Crystal  Space group  Case  Functional  Remark  Substitution energy [eV]
ordered In0.25Ga0.25Al0.5P  I-4  Cd_Al defect (site 2 of 2), 1 in 10  PBEsol  -  1.86
ordered W0.25Mo0.75Se1.5Te0.5  Cm  Br_Se defect (site 6 of 6), 1 in 12  N12  doubtful: it includes the strain energy of another functional's geometry  1.51
scheelite-type CaMoO4  I41/a  Ta substituting for Mo, 1 in 8  HSE06  doubtful: it includes the strain energy of another functional's geometry  0.41
kusachiite (copper bismuth oxide)  -  Si_Cu defect, 1 in 4  r2SCAN  not the ground state  -2.20
In5N3P2  Cm  Pb_In defect (site 3 of 5), 1 in 15  AM05  doubtful: it includes the strain energy of another functional's geometry  1.36
phi-In2Ag  I4/mcm  Lu_In defect, 1 in 16  r²SCAN+SOC  -  -0.95
Hf2Pt9Zn  P4/mmm  Cu substituting for Pt (site 2 of 4), 1 in 18  PBEsol  -  0.74
Sn3GeS3Se5  P3m1  Cr substituting for Sn (site 2 of 3), 1 in 12  MACE-MPA-0 (machine-learned potential)  doubtful: it includes the strain energy of another functional's geometry  -0.10